Calculated properties

crystal	space group	system	method	remark	result
N at the Σ19 (116)[1-10] symmetric tilt grain boundary in bcc W	-	interstitial, 1.62 solute atoms per nm²	r²SCAN	-	shortest N-W distance 2.05 Å; Bader charge of the N solute -1.53 e; expansion normal to the boundary, relative to the clean one 0.04 Å
α-phase Al₂O₃(0001) surface after hydroxylation, with an areal density of bridging OH of 15.3 nm⁻²	-	reaction O-H* + O-SiH2(NHtBu)* → (O)2SiH2* + tBuNH2 (later ligand exchange; following O-H* + SiH2(NHtBu)2 → O-SiH2(NHtBu)* + tBuNH2; the grafted Si is bonded to one O of the surface), 1.37 nm² cell	rev-vdW-DF2//r2SCAN+rVV10	not checked against measurements	reaction energy (to the separated products, at the best site found) 0.41 eV
monoclinic zirconium oxide	P2₁/c, monoclinic	strontium at the zirconium position, charge -1, spin 1/2, about C1 symmetry, nucleus: Zr with 7 O at 2.03 to 2.32 Å, 3.92 Å from the atom with the most spin	r2SCAN on HSE06 geometries	this charge is never the stable one	net spin on the atom (in its Voronoi cell) 0.006 electrons
capacitor stack at 0 V (film: wurtzite Al₀.₆₇Sc₀.₃₃N (0001), both electrodes: Ru (0001))	-	8 cation planes thick, ordered alloy with zigzag chains of the rarer cation, hcp Ru strained to fit the film, abrupt single-domain model, with 1 N added for each outermost cation at its top interface	RPBE on r2SCAN+rVV10 geometries	not checked against measurements	difference between the polarities in the two interfaces' mean electron barrier (polarized up minus down) -0.25 eV; energy difference between the polarities (polarized up minus down) -2.38 J/m²
an interstitial O2 molecule in amorphous In-Ga oxide (In:Ga = 1:5)	-	charge -1, as a superoxide ion, with O bonded to Ga at 2.20 Å, and O bonded to Ga at 2.14 Å	r²SCAN	a learned potential made the glass	O-O bond length 1.323 Å; highest harmonic wavenumber of the defect's atoms, with the host held 1186 cm-1; mean Bader charge of that O -0.41 e
amorphous Si3N4 with 4.3 NH2 and 4.3 NH per nm²	-	etch step (*N)2(*NH)SiF + HF(g) → (*N)(*NH)SiF2 + *NH (HF breaking the Si-N back bond (to *N)), at the Si that starts bonded to F at 1.61, N at 1.70, N at 1.78 and N at 1.82 Å, whose 1.78 Å bond breaks, 1.16 nm² cell	HSE06-D3(BJ)//r2SCAN+rVV10	r2SCAN+rVV10 missed its lab check on barriers; a higher saddle may lie on the way; a proton is already shared or passed in the adsorbed state; its edge-sharing tetrahedra may be unusually reactive; one patch of a glass that a learned potential made; one site of one small amorphous model; the surface is metastable, as it has a lower form	activation barrier (from the adsorbed state) 1.52 eV
reaction Al(iPr-amd)I* → Al(iPr-amd)* + I* on Al-terminated NiAl(100)	-	iPr-amd: N,N'-diisopropylacetamidinate	optB88-vdW//rev-vdW-DF2	the same calculation in rev-vdW-DF2 missed its lab check; the barrier may be far too high, as the top wasn't joined to the reactant; no saddle, as the path falls straight to the products	energy of the proposed path's top above the adsorbed reactant 0.37 eV
solution-phase reaction Si(CH₃)₂(OSiH₃)(CH₂CH₂CF₃) + H₃PO₄ → Si(CH₃)₂(CH₂CH₂CF₃)(OP(O)(OH)₂) + SiH₃(OH) (solvent: water)	-	undissociated molecules at 1 mol/L in pure water, no explicit solvent	r2SCAN-D4/SMD//B3LYP-D4	checked against only a few measurements	Gibbs energy of reaction at 25 °C 5.3 kJ/mol
substitutional C on the Si site near the SiO₂/4H-SiC(1-100) interface	-	5.8 Å into the amorphous SiO2 from interface 1, at a site bonded to 4 O	HISS	one site in one model; one charge is only metastable; includes a wider rearrangement of the stack; not converged with the cell's size; its depth differs with its charge; the same calculation in HSE06 missed its lab check	transition level above valence band of 4H-SiC (0/-1) 4.27 eV
thermal ALD of CuAl2 on Al/Cu-terminated θ-CuAl2(101) from Cu(hfac)(vtms), then Al(CH3CH(CH2)CH3)3	-	doses: 10 Pa for 2 s then 100 Pa for 10 s, with 5 s purges, hfac: hexafluoroacetylacetonate, vtms: vinyltrimethylsilane, SiC5H12	a mean-field microkinetic model on rev-vdW-DF2 (worse than guessing on published processes)	this model missed its lab check; the precursor already loosens a ligand as it lands; the model has no sink for the precursor's carbon, so any that stays limits growth; saturation is unsure, as dense layers rebuild the surface; no growth of CuAl2, with solid C favoured; that may be false, as this functional puts deposition too far uphill; the co-reactant alone keeps depositing its own metal	net Al growth per cycle (200 °C) 0.00 atoms/nm²; net Cu growth per cycle (200 °C) 0.00 atoms/nm²; net Al growth per cycle (300 °C) 0.00 atoms/nm²; net Cu growth per cycle (300 °C) 0.00 atoms/nm²; net Al growth per cycle (400 °C) 0.00 atoms/nm²; net Cu growth per cycle (400 °C) 0.00 atoms/nm²
a free-standing (001) film of 6 cation layers cut from monoclinic (P21/c) ZrO2	-	2×1 cell, bare, doped with 1 La for Zr and 1 interstitial H per 54 Å² cell, dopants in the outermost cation layer	PBEsol on r2SCAN+rVV10 geometries	the same calculation in r2SCAN+rVV10 missed its lab check	segregation energy from the film's middle (negative if favorable) -1.971 eV per La
SiMe3(NMe2) adsorbed on AlN(10-10), with one NH2 on each top Al and one H on each top N	-	coverage 1.08 per nm², intact	r2SCAN+rVV10	-	net Bader charge on the adsorbate -0.01 e; vacuum level shift on adsorption -0.15 eV
(CH₃)₂NNH₂ adsorbed on Ru(0001) with a precoverage of 5.9 CH₃ nm⁻²	-	1.02 nm² cell	optB88-vdW//rev-vdW-DF2	the same calculation in rev-vdW-DF2 missed its lab check on clean surfaces	adsorption energy (negative if bound) -1.14 eV; change in adsorption energy from the clean surface (positive if weaker) 0.67 eV
one Sc atom on suspended single-layer 1T-PtS₂ with a closest-spaced pair of V_S, one per face	-	-	HSE06+rVV10 on r2SCAN+rVV10 geometries	the same calculation in r2SCAN+rVV10 missed its lab check; the empty opening is metastable; a lower state that displaces an atom of the sheet isn't counted	binding energy (at its deepest site, against the free atom, positive if bound) 6.62 eV; energy relative to an adatom on the pristine sheet (at its deepest site) -2.20 eV
CO2 adsorbed on bare Pd(111)	-	coverage 0.95 per nm², intact	rev-vdW-DF2	the same calculation in r2SCAN+rVV10 missed its lab check	adsorption energy (negative if bound) -0.18 eV
hydroxyl-terminated monoclinic HfO₂(-111) with 2.3 terminal and 2.3 bridged OH per nm²	-	band of the bend of OH bonded to two Hf (the lower in wavenumber of 2 such; one mode per cell) at the reacting site before the step O-H* + AlEt3 → O-AlEt2* + C2H6, 1.3 nm² cell	r2SCAN+rVV10	such values missed their lab check in r2SCAN+rVV10	harmonic wavenumber 945 cm-1; harmonic wavenumber with D in place of H 687 cm-1
otherwise clean Si(001)-2×1, with its top layer of Ge	-	reaction SbH* → Sb* + H* (decomposition of an adsorbed fragment; the group's H moves to a surface Ge atom that is two bonds from its site) bridging the two atoms of one dimer (Ge and Ge), 2.36 nm² cell	r2SCAN+rVV10	the path was followed in a higher electronic state	zero-point correction to the reaction energy 0.03 eV
clean cubic TaN(100) in a distorted geometry	-	O atom (bonded to C and Si, and to Ta of the surface; O-C 1.43 Å, O-Si 1.84 Å, O-surface Ta 2.21 Å; one of 2 alike) of intact adsorbed Si(OEt)4, coverage 0.65 per nm²	PBEsol ΔSCF on r2SCAN+rVV10 geometries	its lab check passed, but had no case like this; the thin slab distorts; the surface is metastable, as it has a lower form; the slab is probably too thin, so it may be 0.4 eV off; the hole is probably overscreened in this small cell	core-level O 1s binding energy (from the Fermi level, calibrated to one measured line) 532.99 eV
clean Rh(111)	-	C atom (bonded to O and 3 C) of intact adsorbed tBuOH, coverage 1.01 per nm²	r2SCAN ΔSCF on r2SCAN+rVV10 geometries	its lab check passed, but had no case like this	core-level C 1s binding energy (from the Fermi level, calibrated to one measured line) 286.71 eV
the aqueous oxidation of the Si-H bond of Si(SiH3)3-H (a cluster model of silicon) by H2O2	-	no further explicit waters, etchant at 1 mol/L, one-step oxidation	ωB97M-V/C-PCM//B3LYP-D4	this method missed its lab check; a closed shell was kept, though an open one is lower; probably too high, as this functional overestimates saddles with a long O-O bond	Gibbs energy of the transition state relative to the separated reactants (Si-O forms, H-O forms, Si-H breaks, O-O breaks and H transfer, 25 °C) 189.7 kJ/mol
BAs (F-43m) at 3.12% Ge occupancy of the As site (1.1×10²¹ Ge atoms per cm³)	-	periodic array of neutral dopants, at the undoped r2SCAN lattice, no spin-orbit coupling	r²SCAN	the same calculation in HSE06 missed its lab check	optical effective mass of the holes 0.352 m_e; unscreened plasma energy 2.11 eV
Se atom taking the place of an N dangling-bond atom backed by two Ga and one Al, near the interface of SiO₂ deposited on polar-face Al₀.₂₅Ga₀.₇₅N	-	1.1 Å into the Al0.25Ga0.75N from interface 2, the N face, (000-1), of Al0.25Ga0.75N against SiO2	HISS	one site in one model; its depth differs with its charge; the same calculation in HSE06 missed its lab check	transition level above valence band of Al0.25Ga0.75N (+2/+1) 0.21 eV
zinc blende AlN with Mg on 37.5% of the cation sites and Mo on 12.5% of the cation sites	-	stress-free, one quasi-random Al24Mg18Mo6N48 cell	r2SCAN+rVV10	-	volume per cation site 23.35 Å³
the reaction TiBr4* + H* → TiBr3* + HBr* on Si-terminated C54-TiSi2(111) precovered with 17.6 H per nm²	-	1.36 nm² cell	optB88-vdW//rev-vdW-DF2	the same calculation in rev-vdW-DF2 missed its lab check on clean surfaces' barriers; the layer has a lower arrangement that the search missed; the barrier may be too high, as the path starts above the reactants' lowest state; the surface itself rearranges; the layer rearranges into a higher form than its reference, and a lower one may exist; the search may have missed a lower arrangement of the layer; may include a further rebuilding of the surface; the path's real top is probably higher; only an estimate, as no saddle converged; it binds differently on the clean surface	energy of the transition state less that on the clean surface, both relative to the gas 1.52 eV